DFT results

At the r2SCAN level, the neutral Zr self-interstitial in Ga2Pd4ScZr (P-6m2) (32-atom supercell) shows a maximum atomic displacement in the host lattice of 1.494 Å.

According to PBEsol, GeSb2Zr6 (P-62m) has a compression modulus of 126 GPa.